DFT results

| Crystal | Space group | System | Functional | Result |
|---|---|---|---|---|
| SrZn2O3 | Immm | - | r²SCAN | total magnetic moment per atom 0.00 μ_B/atom |
| CuPS | Pnma | - | r²SCAN+rVV10 | mass density 4.10 g/cm^3; energy above the convex hull of competing phases 4 meV/atom; E_coh 3.88 eV per atom; Fermi-level density of states 0.04 per eV per atom |
| Ag2HgSiSe3S | Cm | - | PBEsol, with the gap widened to HSE06's | ε_∞ (scissor-corrected to the HSE06 gap) 7.9; static relative permittivity ε_r with the bandgap opened to match HSE06 13.6 |
| TlAgI2 | I4/mcm | - | HSE | calculated minimum direct band gap 2.05 eV; calculated band gap including spin-orbit coupling 1.73 eV |
| YTh2H6 | P-3m1 | - | GGA-PBEsol | incompressibility 94 GPa |
| Cs6ZnTl6Ge6 | R-3m | (0001) surface | r²SCAN | E_surf 0.10 J/m2 |
| Mo2TcGe | P4_2/mmc | - | isotropic Eliashberg theory in r²SCAN | isotropic Eliashberg T_c (r2SCAN) 3.3 K |
| Cu3InS4 | I-42m | - | r²SCAN+rVV10 | mass density 4.76 g/cm^3; energy above the convex hull of competing phases 4 meV/atom; E_coh 3.88 eV per atom; Fermi-level density of states 0.71 per eV per atom |
| marcasite-type RuSb2 | Pnnm | - | Boltzmann equation in r²SCAN | coherence fraction κ_C/(κ_P + κ_C) at 300 K from r2SCAN BTE calculations 0.23 %; ratio of maximum to minimum directional lattice thermal conductivity at 300 K from the Boltzmann transport equation with the r2SCAN functional 1.06; lowest principal lattice thermal conductivity at 300 K from the phonon Boltzmann equation with r2SCAN force constants 23.23 W m⁻¹ K⁻¹; mean phonon Γ/ω at 300 K (r2SCAN BTE) 0.29 %; average lattice thermal conductivity at 300 K from the Boltzmann transport equation with r2SCAN 23.89 W m⁻¹ K⁻¹ |
| LiSc(CN2)2 | C2/m | - | HSE | static dielectric constant 13.7 |
| NaAgI2 | P4/mmm | - | r²SCAN+rVV10 | formation energy -0.84 eV per atom |
| Sc2NiS | Cmcm | - | r²SCAN | formation energy -1.27 eV per atom |
| ScTi4C4O | P4_2/m | (0 0 1)-oriented surface | r²SCAN | E_surf 1.67 J/m2 |
| LiGa2AsTe2 | I-4m2 | - | DD-r²SCANH with spin-orbit coupling | calculated band-gap energy 1.58 eV |
| LiGa2AlAs2Te2 | Pmc2_1 | - | r²SCAN+rVV10 | shear elastic modulus 19 GPa; Young's modulus 49 GPa |
| YPtSi3 | I4mm | (100) surface | r²SCAN | E_surf 1.01 J/m2 |